- ordered Mg0.5Cd0.5Se0.25Te0.75 [Amm2]: MACE-MPA-0 (machine-learned potential) formation energy from the elements -0.74 eV atom⁻¹